DFT results

1. AgCd₂InS₄ in Pmn2₁, orthorhombic, bands: hse06, direction: fastest, kelvin: 300, field: 100, length: 50: ensemble Monte Carlo (on r2SCAN's valleys corrected by HSE06) average electron transit velocity for the first 50 nm traveled in a 100 kV/cm field 2.75 10⁷ cm/s, electron mobility parallel to the electric field (Monte Carlo) 650 cm²/(V s)